Simulation summary

band alignment (HSE06, as a correction to r2SCAN) predicts that the (010) surface of Ca2MgWO6 (P21/c) (against: GaN) (remark: about 1.7 eV less on a face of like energy) has a HSE06 valence band offset (hole barrier) from GaN of 1.67 eV.
band alignment (HSE06, as a correction to r2SCAN) predicts that the (001) surface of Sr5LaAlHf3Ge2O18 (P21/m) (against: GaN) (remark: from the mean of two faces 1.3 eV apart; about 0.3 eV more on a face of like energy) has a HSE06 valence band offset (hole barrier) from GaN of -0.85 eV and a minimum band offset relative to GaN (HSE06) of -0.85 eV.
band alignment (HSE06, as a correction to r2SCAN) predicts that the Hf2ZrO6(102) surface (P42/nmc) (against: GaN) (remark: about 0.6 eV more on a face of like energy) has a HSE06 valence band offset (hole barrier) from GaN of 1.23 eV.